Calculated properties

When La2O3-Al2O3 glass (46 mol% Al2O3, balance La2O3) is calculated with r2SCAN+rVV10 (remark: a learned potential made the glass), the volumetric mass density is 5.093 g/cm3, the modulus of elasticity in tension is 91.6 GPa, the mean cationic coordination number ⟨CN⟩ is 5.61, the average distance between bonded atoms is 2.249 Å and the ΔEf is -3.52 eV atom⁻¹.
We ran r2SCAN with HSE06's shift on amorphous Hf48Al26La26 oxynitride with 11% N (remark: a learned potential made the glass) and found that its calculated E_Tauc is 4.37 eV and its index of refraction (n) for 633 nm light is 2.054.
We ran r2SCAN with HSE06's shift on ZrO2-TiO2 glass (31 mol% TiO2, balance ZrO2) (remark: a learned potential made the glass) and found that its calculated E_Tauc is 4.41 eV and its index of refraction (n) for 633 nm light is 2.255.
We ran r2SCAN with HSE06's shift on HfO2-La2O3-Al2O3 glass (molar ratio 83.7:10.5:5.8) (remark: a learned potential made the glass) and found that its calculated E_Tauc is 5.56 eV and its index of refraction (n) for 633 nm light is 2.036.
We ran a learned potential on Te36.1As27Ge18Si11Se7.9 glass and found that its volumetric mass density is 4.730 g/cm3, its number of atoms per unit volume is 32.12 atoms/nm³ and its ⟨r⟩ is 2.887.
We ran r2SCAN with HSE06's shift on HfO2-Al2O3-La2O3-ZrO2 glass (molar ratio 54.5:16.2:13.6:15.6) (remark: a learned potential made the glass) and found that its calculated E_Tauc is 5.55 eV and its index of refraction (n) for 633 nm light is 2.003.
When N21Si79 glass (2.382 g/cm3) is calculated with r2SCAN with HSE06's shift (remark: a learned potential made the glass; this method failed a lab check: refractive index), the index of refraction (n) for 633 nm light is 3.798.
When C26Si74 glass (2.487 g/cm3) is calculated with r2SCAN+rVV10 (remark: a learned potential made the glass), the modulus of elasticity in tension is 160 GPa, the average distance between bonded atoms is 2.142 Å, the ΔEf is 0.237 eV atom⁻¹ and the calculated pressure is -3.8 GPa.
When HfO2-SiO2-Al2O3 glass (molar ratio 59.7:35.6:4.7) is calculated with r2SCAN+rVV10 (remark: a learned potential made the glass), the volumetric mass density is 6.332 g/cm3, the modulus of elasticity in tension is 113 GPa, the mean cationic coordination number ⟨CN⟩ is 5.25, the average distance between bonded atoms is 1.958 Å and the ΔEf is -3.39 eV atom⁻¹.
We ran r2SCAN+rVV10 on Si0.37B0.18C0.05H0.4 glass (2.195 g/cm3) (remark: a learned potential made the glass) and found that its modulus of elasticity in tension is 107 GPa, its ⟨CN⟩ is 4.60, its average distance between bonded atoms is 2.107 Å, its ΔEf is 0.168 eV atom⁻¹ and its calculated pressure is 8.2 GPa.
We ran r2SCAN+rVV10 on amorphous La60Al40 oxide (remark: a learned potential made the glass) and found that its volumetric mass density is 5.286 g/cm3, its modulus of elasticity in tension is 86.8 GPa, its mean cationic coordination number ⟨CN⟩ is 5.74, its average distance between bonded atoms is 2.278 Å and its ΔEf is -3.54 eV atom⁻¹.
We ran DFT (r2SCAN) on amorphous Hf70Al24Sr6 oxide (remark: a learned potential made the glass) and found that its static dielectric constant is 16.3.